Calculated properties

- trigonal K2LiMnH6 (P-3m1): DFT (PBEsol) transverse speed of sound in a polycrystal 2.422 km/s, elastic Debye temperature 338.2 K